crystal  functional  Si-F distance in the transition state (breaking bond) [Å]  magnitude of the transition state's imaginary frequency (rigid slab) [cm-1]  net Bader charge on the adsorbate in the transition state [e]  zero-point correction to the forward barrier [eV]
bond cleavage in adsorbed SiF2I yielding SiFI* + F* on the Mo/Si termination of tetragonal MoSi2(110)  rev-vdW-DF2  2.30  127  -0.89  -0.03